crystal	symmetry	system	functional	result
monoclinic Ni4SiGe3	Pm, #6	-	DFT (LDA)	average DOS within approximately ±0.2 eV of the Fermi level 0.319 states/eV per atom
tetragonal NbVN2 (niobium vanadium nitride)	P4/mmm, #123	-	PW91	average DOS within approximately ±0.2 eV of the Fermi level 0.719 states/eV per atom; mean carrier speed at the Fermi energy 4.760 10⁵ m/s
hexagonal Pt-Cu compound Pt3Cu	P-6m2, #187	on the lattice of Co3Cu	DFT-r2SCAN	average DOS within approximately ±0.2 eV of the Fermi level 0.635 states/eV per atom; mean carrier speed at the Fermi energy 6.831 10⁵ m/s
orthorhombic NbTaSi (niobium tantalum silicide)	Ima2, #46	on the lattice of HfTaSi	DFT-PBEsol	average DOS within approximately ±0.2 eV of the Fermi level 0.649 states/eV per atom
Ti	Im-3m	-	DFT-r2SCAN	average DOS within approximately ±0.2 eV of the Fermi level 2.219 states/eV per atom; mean carrier speed at the Fermi energy 3.019 10⁵ m/s
Cr3SiP	P-421m	-	DFT-PBEsol	average DOS within approximately ±0.2 eV of the Fermi level 0.629 states/eV per atom; spin polarization around the Fermi energy 46.27 %; maximum atom-resolved spin moment 1.313 μB
rhombohedral BeCdSeTe	R3m, #160	-	DFT-PBEsol	average DOS within approximately ±0.2 eV of the Fermi level 0.282 states/eV per atom; mean carrier speed at the Fermi energy 5.644 10⁵ m/s
1T-TiSe2	P-3m1, #164	-	DFT (LDA)	average DOS within approximately ±0.2 eV of the Fermi level 0.329 states/eV per atom; mean carrier speed at the Fermi energy 4.531 10⁵ m/s